* trigonal V4MoMn (P-3m1): DFT (r2SCAN) site-averaged Mn spin moment (incl. induced contributions) 2.15 Bohr magnetons
* monoclinic TlSrMnCl5 (C2/c): r2SCAN+U+rVV10 site-averaged Mn spin moment (incl. induced contributions) 5 Bohr magnetons
* monoclinic Ba2FeV2O9 (P21/m): r2SCAN+U site-averaged Fe spin moment (incl. induced contributions) 4 Bohr magnetons
* trigonal Mn3Br7Cl (P3m1): DFT (r2SCAN) site-averaged Mn spin moment (incl. induced contributions) 4.32 Bohr magnetons